DFT results

PBE+D3(BJ) run on monoclinic C₃Ge₂Si₄Sn (space group Cm, monoclinic), neutral lithium in an interstitial position (Liᵢ), 30-atom cell, μi = μi(pure element) (remark: doubtful: it includes the strain energy of another functional's geometry) finished: formation energy = 0.82 eV